Calculated properties

vdW-DF gives ordered In0.2Al0.4Ga0.4P0.6As0.4 [Cm, monoclinic] a calculated lowest direct band-gap energy E_dir of 1.627 eV.